DFT results

| Compound | System | Method | Remark | Total indium spin population [electrons] | Total oxygen spin population [electrons] | Total selenium spin population [electrons] |
|---|---|---|---|---|---|---|
| c-In2O3 | Se substitutional on O, q = +1, S = 1/2, approximately C1 symmetry | hybrid DFT (HSE06) | this charge is never the stable one | 0.04 | 0.55 | 0.41 |